| Formula | Theory | Remark | Result |
|---|---|---|---|
| 1T'-MoTe2(001)/orthorhombic molybdenum trioxide (100) | r²SCAN+rVV10 with HSE06 band edges | this method failed a lab check: a barrier's change between two metals on one substrate | Schottky barrier height for electrons 0.30 eV; Schottky barrier height for holes 2.91 eV |
| Tm on β-Ga2O3(001) | r²SCAN with HSE06 band edges | this method failed its lab check; 4f levels left out | Schottky barrier height for electrons -0.16 eV; Schottky barrier height for holes 4.35 eV |
| cubic vanadium dihydride (110)/tetragonal Ba2ZnN2(110) | r²SCAN+rVV10 with HSE06 band edges | this method failed a lab check: a barrier's change between two metals on one substrate | Schottky barrier height for electrons -0.11 eV; Schottky barrier height for holes 1.29 eV |
| Ta2Se/ML zirconium triselenide junction | r²SCAN+rVV10 with HSE06 band edges | this method failed a lab check: a barrier's change between two contacts, against spectra | Schottky barrier height for electrons 0.602 eV; Schottky barrier height for holes 0.621 eV |
| Pm-3m MgAg(100) on I-42d SiO2(100) | r²SCAN+rVV10 with HSE06 band edges | this method failed a lab check: a barrier's change between two metals on one substrate | Schottky barrier height for electrons 2.64 eV; Schottky barrier height for holes 5.19 eV |
| hexagonal carbon(0001)/monoclinic PbTi3O7(001) | r²SCAN+rVV10 with HSE06 band edges | this method failed a lab check: a barrier's change between two metals on one substrate | Schottky barrier height for electrons 0.88 eV; Schottky barrier height for holes 2.41 eV |
| rhombohedral HgIn(11-20)/tetragonal yttrium phosphate (100) | r²SCAN+rVV10 with HSE06 band edges | this method failed a lab check: a barrier's change between two metals on one substrate | Schottky barrier height for electrons 3.15 eV; Schottky barrier height for holes 4.72 eV |
| a-Sc0.8Hf0.2O0.97N0.42–4H-SiC interface | r²SCAN with hybrid band edges | a learned potential made the glass; this method failed a lab check: barrier for electrons | ΔE_c (Sc0.8Hf0.2O0.97N0.42 relative to 4H-SiC) 0.025 eV |
| tetragonal tungsten disilicide (001)/cubic barium stannate (100) | r²SCAN+rVV10 with HSE06 band edges | this method failed a lab check: a barrier's change between two metals on one substrate | Schottky barrier height for electrons -0.59 eV; Schottky barrier height for holes 3.18 eV |
| amorphous Al0.9Be0.1O0.88N0.38 on GaN | r²SCAN with hybrid band edges | a learned potential made the glass; this method failed a lab check: barrier for electrons | ΔE_c (Al0.9Be0.1O0.88N0.38 relative to GaN) 2.092 eV |
| monolayer WSe2 on NiSi2(111) | r²SCAN+rVV10 with HSE06 band edges | this method failed a lab check: a barrier's change between two contacts, against spectra | Schottky barrier height for electrons 0.938 eV; Schottky barrier height for holes 0.811 eV |
| aluminum nitride (000-1) with an IrSn2 overlayer | r²SCAN with HSE06 band edges | this method failed its lab check | Schottky barrier height for electrons 3.07 eV; Schottky barrier height for holes 2.53 eV |
| iridium(111) on top of K-terminated potassium magnesium fluoride (001) | r²SCAN+rVV10 with HSE06 band edges | - | Schottky barrier height for electrons 6.12 eV |
| AlGaN2(10-10) with a barium monosilicide overlayer | r²SCAN with HSE06 band edges | this method failed its lab check | Schottky barrier height for electrons 1.71 eV; Schottky barrier height for holes 2.47 eV |
| silicon(111) with an Ir2Si overlayer, with In segregation | r²SCAN with HSE06 band edges | this method failed its lab check | Schottky barrier height for electrons 0.80 eV; Schottky barrier height for holes 0.31 eV |
| Ru(0001) on SiO2(001) (α-cristobalite structure) | r²SCAN+rVV10 with HSE06 band edges | - | Schottky barrier height for electrons 3.59 eV |
| amorphous Hf0.8Si0.2O1.71N0.19 on GaN | r²SCAN with hybrid band edges | a learned potential made the glass; this method failed a lab check: barrier for electrons | ΔE_c (Hf0.8Si0.2O1.71N0.19 relative to GaN) 1.948 eV |
| cubic scandium antimonide (100)/hexagonal InGaO3(11-20) | r²SCAN+rVV10 with HSE06 band edges | this method failed a lab check: a barrier's change between two metals on one substrate | Schottky barrier height for electrons -0.20 eV; Schottky barrier height for holes 3.50 eV |
| SiGe(110) with a thulium overlayer | r²SCAN with HSE06 band edges | 4f levels left out | Schottky barrier height for electrons 0.49 eV; Schottky barrier height for holes 0.55 eV |
| AlGaN2(0001) with an Yb3Si5 overlayer | r²SCAN with HSE06 band edges | this method failed its lab check | Schottky barrier height for electrons 1.67 eV; Schottky barrier height for holes 2.52 eV |
| hexagonal Ti3Se4(10-10)/cubic silver bromide (110) | r²SCAN+rVV10 with HSE06 band edges | this method failed a lab check: a barrier's change between two metals on one substrate | Schottky barrier height for electrons 0.26 eV; Schottky barrier height for holes 1.68 eV |
| rock-salt PaAs(100)/monoclinic arsenic telluride (100) | r²SCAN+rVV10 with HSE06 band edges | this method failed a lab check: a barrier's change between two metals on one substrate | Schottky barrier height for electrons -0.10 eV; Schottky barrier height for holes 0.76 eV |
| monolayer WSe2 on Pt(110) | r²SCAN+rVV10 with HSE06 band edges | this method failed a lab check: a barrier's change between two contacts, against spectra | Schottky barrier height for electrons 1.011 eV; Schottky barrier height for holes 0.739 eV |
| orthorhombic SrSn(010)/cubic indium antimonide (110) | r²SCAN+rVV10 with HSE06 band edges | this method failed a lab check: a barrier's change between two metals on one substrate | Schottky barrier height for electrons -0.06 eV; Schottky barrier height for holes 0.15 eV |